Calculated properties

crystal	symmetry	case	theory	computed band gap [eV]
LuSnPBr	R3m	-	rVV10	0.00
Ba2HfZrO6	P4/mmm	+1.5% strain applied along the [001] axis	r2SCAN	3.82